- Hf$_{5}$N$_{6}$Y (C2/m), neutral hafnium monovacancy (site 2 of 3), simulation box of 36 atoms: r²SCAN avg. 1NN radial relaxation around the defect (+ outward, − inward) 0.120 angstrom, largest displacement of a host atom 0.138 angstrom
- ordered W$_{0.5}$Mo$_{0.5}$Si (P4mm), neutral molybdenum on the tungsten site, simulation box of 32 atoms: r²SCAN avg. 1NN radial relaxation around the defect (+ outward, − inward) -0.001 angstrom, largest displacement of a host atom 0.006 angstrom
- GeLi$_{2}$O$_{4}$Zn (Pmn2$_{1}$), neutral germanium monovacancy, simulation box of 32 atoms: r²SCAN avg. 1NN radial relaxation around the defect (+ outward, − inward) 0.327 angstrom, largest displacement of a host atom 0.371 angstrom
- In6N5As (P3m1), neutral In vacancy (site 2 of 6), 36-atom cell: r²SCAN avg. 1NN radial relaxation around the defect (+ outward, − inward) -0.294 angstrom, largest displacement of a host atom 2.396 angstrom